InSbTe<sub>3</sub>, neutral missing Te atom (V<sub>Te</sub>) (next to 2 In and 1 Sb) in a sheet, supercell of 20 atoms by PBE (remark: doubtful) -> WF 4.56 eV
NaBi intermetallic, (110) slab, ≈12-Å-thick layer, film plane {100} in the underlying cubic frame by RPBE -> WF 3.42 eV
marcasite iron ditelluride (Pnnm, orthorhombic), (010) surface, film thickness 6.2 Å by PBE (remark: doubtful) -> WF 4.75 eV
cobalt copper arsenide CoCuAs<sub>4</sub> (P-1, triclinic), (110) surface, film thickness 11.6 Å by PW91 -> WF 4.83 eV
Hf<sub>3</sub>CN<sub>2</sub> (Immm, orthorhombic), (010) surface, film thickness 6.9 Å by PBE -> WF 2.49 eV
face-centered cubic copper, (001) surface, film thickness 9.1 Å by r2SCAN -> WF 4.50 eV [experiment: work function 4.6 eV (single crystal, (001) face)]
cadmium manganese telluride CdMnTe<sub>2</sub> (P-3m1, trigonal), (11-20) surface, film thickness 8.3 Å by PBEsol -> WF 4.94 eV
TaGeSi (P3<sub>2</sub>12, trigonal), (0001) surface, film thickness 11.2 Å by PBE -> WF 4.27 eV